Computed values

r2SCAN predicts that tetragonal Y$_3$Co$_2$Ga (P4/mmm, No. 123) (-1.5% biaxial strain in the (001) plane) (remark: without LO-TO splitting) has a highest optical phonon frequency at Γ of 188 cm^-1.

AM05 predicts that monoclinic ordered Ba$_{0.375}$Sr$_{0.625}$Sn$_2$ (Pm, No. 6) (remark: doubtful: it includes the strain energy of another functional's geometry) has an excess enthalpy over a mechanical mixture of Pnma BaSn$_2$ and Pnma SrSn$_2$ of 15.44 meV per atom.

PBEsol gives orthorhombic TaNb$_2$WP$_4$ (Pmm2, No. 25) an atomic volume of 15 Å³/atom.

HSE06 predicts that orthorhombic ordered Mg$_{0.5}$Cd$_{0.5}$O (Pmmn, No. 59) has a calculated minimum direct band gap of 3.100 eV.

rVV10 gives triclinic ordered Al$_{0.25}$Ga$_{0.75}$Se$_2$ (P1, No. 1) a B$_0$ of 23 GPa.

WC gives orthorhombic WAlSe$_2$S$_2$ (Cmmm, No. 65) (remark: doubtful: it includes the strain energy of another functional's geometry) an excess enthalpy over a mechanical mixture of Cmmm WAlS$_4$ and Cmmm WAlSe$_4$ of -23.71 meV per atom.

PBEsol predicts that cubic MgRuIrSn (F$\bar{4}$3m, No. 216) has a DOS near E$_F$ (about ±0.2 eV) of 0.379 states/eV per atom, a mean magnitude of the group velocity on the Fermi surface of 6.823 10⁵ m/s, a Voigt–Reuss–Hill shear modulus of 100.4 GPa, an isotropic Young's modulus in the Voigt–Reuss–Hill (VRH) scheme of 255.6 GPa, an elastic stiffness c11 of 295.3 GPa and an elastic stiffness c12 of 134.3 GPa.

r2SCAN predicts that rhombohedral Ti$_2$B (R3m, No. 160) has a ρλ along the c-axis of 42.47 10⁻¹⁶ Ω m².

r2SCAN gives tetragonal Si$_2$C$_3$ (I$\bar{4}$m2, No. 119) (at 5 GPa) a length of lattice vector a of 2.952 Å, a lattice constant c of 21.19 Å, a mass per unit volume of 3.317 g/cc, an average nearest-neighbor distance of 1.804 Å, a shortest Si nearest-neighbour distance of 1.841 Å and a longest Si bond length in the first coordination shell of 1.847 Å.

r2SCAN+SOC predicts that rhombohedral Hf$_3$N (R$\bar{3}$c, No. 167) has a DOS near E$_F$ (about ±0.2 eV) of 0.628 states/eV per atom.

HSE06+D3(BJ) predicts that monoclinic ordered Hf$_{0.5}$Ti$_{0.5}$Se$_2$ (P2/m, No. 10) has an atomic volume of 22 Å³/atom.

r2SCAN predicts that hexagonal YNi$_2$Al (P6$_3$/mmc, No. 194) has a DOS near E$_F$ (about ±0.2 eV) of 0.543 states/eV per atom.

r2SCAN gives tetragonal NaBaTeF (P4/nmm, No. 129) (remark: doubtful) a harmonic mean of the directional hole effective masses of 0.813 mₑ.

SevenNet-0 (machine-learned potential) predicts that cubic MoIr$_7$ (Fm$\bar{3}$m, No. 225) has a longitudinal wave velocity of the polycrystalline aggregate of 4.589 km s⁻¹, a speed of sound (shear waves, polycrystal) of 1.987 km s⁻¹ and a Debye temperature from elastic wave velocities of 273.0 K.

SCAN gives cubic HfPtSi (F$\bar{4}$3m, No. 216) an electron band mass of 1.09 mₑ.

r2SCAN predicts that monoclinic ordered Sr$_3$As$_{0.5}$P$_{1.5}$ (Cm, No. 8) (remark: doubtful: it relaxed to a cell whose proportions differ from the given one's by over 8%) has a ΔE$_f$ of -1.3 eV/atom.